Simulation summary

Within GFN1-xTB (tight binding), Si3Sn (space group P-4m2) (+1.6% biaxial strain in the (001) plane) is found to have a lowest zone-center optical phonon frequency (negative if imaginary) of 75.81 cm⁻¹. Cs2K3NaO2Te (space group P-4m2) was studied in MACE-MPA-0 (machine-learned potential), where its lowest zone-center optical phonon frequency (negative if imaginary) equals 34.67 cm⁻¹. breithauptite (NiSb) (space group P6_3/mmc) (-2% uniaxial strain along [0001]) was studied in MACE-MPA-0 (machine-learned potential), where its lowest zone-center optical phonon frequency (negative if imaginary) equals 123.4 cm⁻¹. Au (space group R-3m) was studied in r²SCAN, where its lowest zone-center optical phonon frequency (negative if imaginary) equals 30.04 cm⁻¹. KEuNi2As2 (space group P-3m1) was studied in PET-OMat-S (machine-learned potential), where its lowest zone-center optical phonon frequency (negative if imaginary) equals 65.27 cm⁻¹. Within GGA-PBE, C40 CrSi2 is found to have a lowest zone-center optical phonon frequency (negative if imaginary) of 203.3 cm⁻¹. Ga2B3N4As (space group Imm2) was studied in MACE-MPA-0 (machine-learned potential) (remark: doubtful: it relaxed to a cell whose proportions differ from the given one's by over 8%), where its lowest zone-center optical phonon frequency (negative if imaginary) equals 106.6 cm⁻¹. DyY (space group P-6m2) was studied in PET-OMat-S (machine-learned potential), where its lowest zone-center optical phonon frequency (negative if imaginary) equals 70.81 cm⁻¹. NbTaGe2 (space group P4/mmm) was studied in DFT-LDA, where its lowest zone-center optical phonon frequency (negative if imaginary) equals -44.45 cm⁻¹. Cd2Zn2S3Se (space group P3m1) was studied in MACE-MPA-0 (machine-learned potential), where its lowest zone-center optical phonon frequency (negative if imaginary) equals 31.84 cm⁻¹. MgCdZnO3 (space group P3m1) (+4.5% uniaxial strain along [0001]) was studied in PBE+D3, where its lowest zone-center optical phonon frequency (negative if imaginary) equals 49.47 cm⁻¹. Within rigid-ion Morse (force field), SnSiO4 (space group P2) is found to have a lowest zone-center optical phonon frequency (negative if imaginary) of 48.05 cm⁻¹.